{"compound": "SiO2(101) (α-cristobalite, 4.9 single silanols/nm²)", "system": "band of the Si-O stretch of OH bonded to Si and Zr (one mode per cell) at the reacting site after the step O-SiMe3* + ZrCl4 → O-ZrCl3* + SiMe3Cl (earlier: SiMe3(NMe2) binds at O-H and loses NMe2 as HNMe2), supercell cross-section 1.6 nm²", "method": "r2SCAN+rVV10", "remark": "such values missed their lab check in r2SCAN+rVV10; the product may have lower forms; less sure, as it couples to atoms that were held", "harmonic frequency [cm-1]": 836}
{"compound": "monoclinic HfO2", "space_group": "P21/c", "system": "C on O's site next to Sc on Hf's site, charge 0, spin 1/2, on the O site with 3 Hf at a mean 2.08 Å, about C1 symmetry, nucleus: Sc with 6 O at 2.11 to 2.22 Å and 1 C at 2.29 Å, part of the defect, 2.29 Å from the atom with the most spin", "method": "PBEsol on HSE06 geometries", "remark": "not checked against measurements", "⁴⁵Sc quadrupolar coupling constant CQ [MHz]": -8.50}
{"compound": "dissociation of adsorbed AlH3(N(CH3)3) into adsorbed AlH3 and adsorbed N(CH3)3 on Mo(110) with 5.3 Br nm⁻² preadsorbed", "system": "cell cross-section 1.12 nm^2", "method": "rev-vdW-DF2", "remark": "this method missed its lab check on clean surfaces' barriers; the layer rearranges into a higher form than its reference, and a lower one may exist; the clean surface was searched harder than the layer; only an estimate, as no saddle converged", "transition-state destabilization relative to the clean surface, both energies referenced to the gas (positive = less stable) [eV]": 1.03}
{"compound": "monoclinic zirconia", "space_group": "P2_1/c", "system": "lanthanum dopant on a zirconium site (La_Zr), charge +2, spin 3/2, about C1 symmetry, nucleus: Zr with 7 O at 2.01 to 2.35 Å, 7.51 Å from the atom with the most spin", "method": "DD-PBE0 on HSE06 geometries", "remark": "a lower, rearranged state exists", "CQ(⁹¹Zr) [MHz]": -43.6, "spin-up minus spin-down electron count in the atom's Voronoi cell [electrons]": -0.014}